1. O vacancy with added H and F near the interface of amorphous Al2O3 on amorphous InGaZnO4, 2.0 Å into the a-Al2O3 from interface 1: HISS (remark: one site in one model; shallow levels aren't counted) charge state stable throughout the band gap of amorphous InGaZnO4 2 e
2. substitutional Al on an Ga site near the amorphous SiO2/amorphous InGaZnO4 interface, 2.6 Å into the a-InGaZnO4 from interface 1: TASK (remark: one site in one model; shallow levels aren't counted) charge state stable throughout the band gap of amorphous InGaZnO4 0.00 e
3. hydrogen interstitial close to the amorphous HfO2/amorphous InGaZnO4 interface, within amorphous HfO2, 3.3 Å off interface 2, attached to 1 O in charge state q = +1, to 1 Hf and 1 In in charge state q = -1: HSE06 (remark: one site in one model; shallow levels aren't counted) charge state stable throughout the band gap of amorphous InGaZnO4 1 e